Calculated properties

isolated system of two neutral beryllium atoms, ΔE = E_pair − ΣE_atom, lowest electronic state identified by scalar-relativistic r2SCAN (remark: not checked against measurements) -> pair interaction energy at an interatomic distance of 0.05 Å 3514.9 eV, pair interaction energy at an interatomic distance of 0.07 Å 2279.6 eV, pair interaction energy at an interatomic distance of 0.1 Å 1401.8 eV, pair interaction energy at an interatomic distance of 0.125 Å 1018.2 eV, pair interaction energy at an interatomic distance of 0.15 Å 775.6 eV, pair interaction energy at an interatomic distance of 0.2 Å 489.7 eV
a shorted capacitor of polar (Pca21) Hf0.5Zr0.5O2 (001) between W(110) electrodes, 8 cation planes thick, ordered alloy, bcc W strained to fit the film, abrupt single-domain model, polarization counted from cubic fluorite, with 1/2 H added for each outermost cation at its top interface, polarized away from the top interface by TASK on r2SCAN+rVV10 geometries (remark: not checked against measurements) -> through-thickness electric field in the film (positive along P, negative against it) 0.5 MV/cm
reaction MoF6(g) + 7 SiHCl3(g) → MoSi2(s) + 7/2 SiCl4(g) + 3/2 SiF4(g) + 7 HCl(g) by RPBE//rev-vdW-DF2 (remark: this method missed its lab check, putting depositions too far uphill) -> electronic energy change of the reaction, ΔE -1.85 eV, reaction free energy at 200 °C with each gas at 1 bar -3.97 eV, reaction free energy at 300 °C with each gas at 1 bar -4.39 eV, reaction free energy at 400 °C with each gas at 1 bar -4.81 eV
low-density non-crystalline InGaZnO4 (mass density 5.24 g/cm³), O atom (bonded to 3 In; 2.96 Å from the defect) at an O vacancy holding one H (charge -1; as H on metal; the missing O was bonded to 1 In and 2 Zn; nearest metals In at 1.7 Å, Zn at 1.8 Å, Zn at 1.9 Å, Zn at 2.5 Å and Zn at 3.2 Å) by HSE06 on r2SCAN geometries (remark: such values missed their lab check; a learned potential made the glass; metals trap two of the electrons, and in HSE06 such forms are almost never as stable as charge +1) -> C_Q(¹⁷O) 5.29 MHz
a-SiN:H with 20 at.% H (Si44N62H26 model), one He atom by r2SCAN+rVV10 (remark: not checked against measurements; the glass is a bond-switching model) -> median of E_TS − E_gas for permeation over 5 cells (TS: highest point of the easiest path through the glass, gas: free-gas reference state) 0.69 eV, zero-point-corrected permeation barrier (maximum along the most favorable pathway through the glass, referenced to the isolated gas-phase species, median of 5 simulation cells) 0.76 eV, median diffusion barrier over 5 cells (highest point on the lowest-barrier path through the glass, relative to the lowest-energy site) 0.63 eV, E_top − E_site for diffusion, ZPE included (highest point of the easiest path through the glass above the lowest-energy site, 5-cell median) 0.66 eV
AlN (P63mc), ordered P-for-N substitution (1 per 8 N sites), hexagonal wurtzite, P3m1-symmetric Al8N7P cell with no net charge, stretched along [0001], free of lateral and shear stress by PBEsol (remark: not checked against measurements; earlier instabilities weren't tested) -> theoretical tensile strength, taken at the first true-stress peak 29.3 GPa, nominal tensile strain at the stress maximum 12.5 %, solute-induced relative change in the host's ideal strength in tension -28.6 %
amorphous In-Ga oxide (In:Ga = 3:1), O atom (bonded to 3 In and 1 Ga; 1.78 Å from the defect) at an O vacancy (charge +2; the missing O was bonded to 2 In and 1 Ga; nearest metals In at 2.1 Å, Ga at 2.4 Å, In at 2.8 Å, In at 3.1 Å and In at 3.5 Å) by HSE06 on r2SCAN geometries (remark: such values missed their lab check; a learned potential made the glass; includes a lasting rearrangement of the glass) -> C_Q(¹⁷O) -2.50 MHz
interstitial C atom just below the stepped (211) surface of iridium, most stable subsurface site at depths of 2.15 to 4.3 Å, 1.4 C per nm² by rev-vdW-DF2 -> maximum host-atom displacement Δr_max 0.16 Å, elastic strain energy stored in the host lattice 0.83 eV
gas-phase reaction Ru(CH2CHCHCH2)(CO)3 → Ru(CO)3 + CH2CHCHCH2 by a collision-limit estimate on PBE0-D3(BJ) with Lindemann falloff (remark: not checked against measurements) -> lg(k_upper / s⁻¹) at 300 °C, 100 Pa of N2 -4.2
reaction Al(CH3CH(CH2)CH3)3* + Co(tmeda)Cl2* → Al(CH3CH(CH2)CH3)3Cl* + Co(tmeda)Cl* on Al/Co-terminated CoAl(110), tmeda: tetramethylethylenediamine by rev-vdW-DF2 (remark: this method missed its lab check; only an estimate, as no saddle converged; the top lies below the separated reactants or products) -> activation barrier with respect to the separately adsorbed reactants -0.08 eV
amorphous indium gallium zinc oxide with an atomic ratio of In:Ga:Zn = 4:2:3, O atom (bonded to 2 In and 2 Ga; to 1 In and 2 Ga without the defect; 3.23 Å from the defect) at an O vacancy holding one H (charge -1; as H on metal; the missing O was bonded to 2 In and 1 Zn; nearest metals In at 1.7 Å, In at 2.1 Å, Zn at 2.1 Å, In at 3.4 Å and In at 3.5 Å) by LAK on r2SCAN geometries (remark: such values missed their lab check; a learned potential made the glass; metals trap two of the electrons, and in HSE06 such forms are almost never as stable as charge +1; the sign means little, as η is near 1) -> C_Q(¹⁷O) -2.82 MHz
the gas-phase dissociative ionization e⁻ + RuH(PF3) → RuH + PF3⁺ + 2 e⁻ by ωB97M-V//ωB97X-D3(BJ) (remark: not checked against measurements) -> thermochemical onset at 0 K 13.33 eV
gas-phase reaction SnCl3(SMe) → SnCl3 + SMe by ωB97M-V//PBE0-D3(BJ) (remark: not checked against measurements) -> enthalpy of bond dissociation at 298 K 265.5 kJ/mol, Gibbs free energy of reaction at 298 K and 1 bar 217 kJ/mol, Gibbs free energy of reaction at 500 K and 1 bar 182 kJ/mol, Gibbs free energy of reaction at 700 K and 1 bar 148 kJ/mol
polar Pca2₁ phase of HfO2 with 12.5 cat.% Ga and 12.5 cat.% Ta, mechanically free, single SQS configuration Hf24Ga4Ta4O64, uniform polarization flip, spacer layers turn polar and polar layers turn into spacers by PBEsol (remark: the same calculation in r2SCAN+rVV10 missed its lab check; real films switch at far lower fields) -> intrinsic E_c from the steepest slope of the path (forward) 12.4 MV/cm, ideal coercive field from the steepest point of the switching energy profile, backward 8.5 MV/cm
N dangling bond (backed by two Si and one Ga) near the interface of Si3N4 on the polar faces of Al0.25Ga0.75N, 1.4 Å into the amorphous Si3N4 from interface 1, the metal face, (0001), of Al0.25Ga0.75N against Si3N4, total charge +1, reaction: N-H + H on an anion → bare N + H2 by HISS + transition-state theory with a kT/h prefactor (remark: one path at one site in one model; a lower spin state wasn't relaxed; not checked against measurements) -> common logarithm of the forward rate coefficient in s⁻¹, with zero-point correction, at 125 °C -53.8, common logarithm of the forward rate coefficient in s⁻¹, with zero-point correction, at 400 °C -26.3
ZnO (wurtzite, P6_3mc), (0001)-oriented film, +2% biaxial strain by PBEsol (remark: not checked against measurements) -> basal-plane static dielectric constant at fixed strain 10.48, low-frequency dielectric constant for E ∥ c, clamped cell 11.36